Simulation summary

Calculations on MgZr4N6 in P-1 with HSE06 yield a formation energy of -1.58 eV per atom. With r2SCAN, we obtain for CsCl-type CoFe a formation energy of -0.22 eV per atom. Calculations on In2Mo2O7 in I-4 with r2SCAN+U yield a formation energy of -1.91 eV per atom. Calculations on NaRhS2 in R-3m with r2SCAN yield a formation energy of -0.93 eV per atom. Calculations on KAsS2 in C2/c, No. 15 with r2SCAN+rVV10 yield a formation energy of -0.74 eV per atom. Calculations on Sr2Bi2O5 in Pnma with HSE06 yield a formation energy of -1.95 eV per atom. Calculations on the barium lead telluride BaPb4Te5 in Immm, No. 71 with r2SCAN yield a formation energy of -0.81 eV per atom. Calculations on ordered TiSe0.5S1.5 in C2/m, No. 12 with r2SCAN+rVV10 yield a formation energy of -1.46 eV per atom. Calculations on the tantalum vanadium oxide TaVO5 in P4/n, No. 85 with r2SCAN+U yield a formation energy of -2.77 eV per atom. Calculations on ordered Mg0.5Hg0.125Cd0.25Zn0.125Sb2 in P1, No. 1 with r2SCAN+rVV10 yield a formation energy of -0.11 eV per atom. With r2SCANh, we obtain for HfGa4Lu3Cs7O16 in P-4, No. 81 a formation energy of -2.49 eV per atom. With r2SCAN+rVV10, we obtain for ordered Sb2Se2.5S0.5 in P21, No. 4 a formation energy of -0.26 eV per atom. With r2SCAN, we obtain for CaGaO4B in Ccc2, No. 37 a formation energy of -2.71 eV per atom. Calculations on cadmium germanium nitride in I-42d, No. 122 with r2SCAN yield a formation energy of -0.08 eV per atom. Calculations on ordered KCdW0.75Mo0.25Te2Cl3 in R3, No. 146 with r2SCAN+rVV10 yield a formation energy of -1.13 eV per atom. Calculations on TiCu2AcGd2LaO10 in P21, No. 4 with r2SCAN+U yield a formation energy of -3.05 eV per atom.